{"compound": "Si(111) terminated with 2/3 H and 1/3 I under −2.5% strain", "method": "HSE06", "ionization potential [eV]": 5.14, "vacuum level relative to the conduction band minimum [eV]": 4.31}
{"compound": "(111) diamond surface with 2/3 ML N and 1/3 ML Cl coverage at a strain of −2%", "method": "HSE06", "ionization potential [eV]": 7.13, "vacuum level relative to the conduction band minimum [eV]": 1.79}